Task: estimate the BLYP result for the (100) face of Y-Ti-Al compound YTi2Al4 (I4/mmm, tetragonal) (film thickness 10.3 Å).
Answer: work function 4.00 eV

Task: estimate the LDA result for the Ga3Al2As4Sb (010) surface (Cm, monoclinic) (film thickness 8.2 Å).
Answer: CBM depth below vacuum 4.14 eV

Task: estimate the BEEF-vdW result for Ga substituting for Al in Ag7Al (Fm-3m) (1 in 4) (remark: doubtful: it includes the strain energy of another functional's geometry).
Answer: substitutional energy 0.09 eV

Q: What does PET-OMat-S (machine-learned potential) give for the Eu-Zn-In compound Eu2Zn3In (Cm, monoclinic)?
A: The average volume per atom is 24.1 A^3/atom.

Task: estimate the vdW-DF2 result for K2TaBr4I2 (I4/mmm, tetragonal).
Answer: ΔHf -1.56 eV atom⁻¹

Task: estimate the PBEsol result for a titanium-on-vanadium substitution in TaVO5 (tantalum vanadium oxide) (P4/nmm, tetragonal) (on 1 of 4 sublattice sites).
Answer: net μ_spin per cell 0.925 μ_B and largest local spin magnetic moment μ_spin 0.078 μ_B

Q: What does HISS give for the (101) surface of Co2Al3 (I4/mmm) (8.6 Å film) (remark: doubtful: it includes the strain energy of another functional's geometry)?
A: The E_surf is 2.12 J/m².

Q: What does r2SCAN give for a neutral C interstitial in HfZr4C5 (I4/mmm) (50-atom cell) (remark: doubtful)?
A: The density of states N(E) averaged over approximately EF ± 0.4 eV is 0.151 states/eV per atom.

Task: estimate the MS-PBEl result for the (100) surface of BaAu2GaSi (P4/nmm) (9.1 Å film) (remark: doubtful: it includes the strain energy of another functional's geometry).
Answer: E_surf 0.73 J/m²

Q: What does HISS give for a tin-on-hafnium substitution (12-fold site) in a sheet of HfSTe (on 1 of 12 sublattice sites) (remark: doubtful)?
A: The calculated largest gap near EF is 0.305 eV and the calculated electronic gap between occupied and empty levels is 0.305 eV.

Q: What does TM give for an osmium-on-iron substitution in B2 FeAl (on 1 of 16 sublattice sites)?
A: The density of states N(E) averaged over approximately EF ± 0.4 eV is 1.083 states/eV per atom, the spin polarisation of the electronic states near the Fermi level is -66.54 %, the net μ_spin per cell is 11.04 μ_B and the largest local spin magnetic moment μ_spin is 0.919 μ_B.

Q: What does HSE06 give for a (10-10)-oriented film of Nb4V2C3 (niobium vanadium carbide) (t_film ≈ 9 Å, surface ∥ parent {11-20}_hex, Ta replacing the outermost Nb)?
A: The calculated energy gap is 0.00 eV.